Se(SiMe3)2 adsorbed on bare Cu(111), undissociated, 0.67 molecules/nm² by rev-vdW-DF2 (remark: at best metastable, as a reacted form is lower in r2SCAN+rVV10) → d<sub>min</sub>(Se_ads-Cu_surf) 2.62 Å